Calculated properties

| Formula | Space group | Case | Theory | Result |
|---|---|---|---|---|
| Al6 Ga1 P7 | Cm | -1% equibiaxial strain in (010) | GGA-PBEsol | mean electron mass 0.32 electron masses |
| CdCu3S2Se2 | P3m1 | - | GGA-PBEsol | energy of formation -0.21 eV per atom |
| Mo1 O4 Ta1 | P21/c | shear strain of +3.38% between the [001] and [010] directions | GGA-PBE | mean distance to the nearest neighbour 2.028 Å; shortest distance from Mo to its first shell of neighbours 2.082 Å; longest distance from Mo to its first shell of neighbours 2.163 Å |
| C1 Nb1 Si1 Sn1 | Pmm2 | - | PBE+SOC | density of states within about 0.2 eV of the Fermi level 0.612 states/eV per atom; mean Fermi velocity 3.435 10⁵ m/s |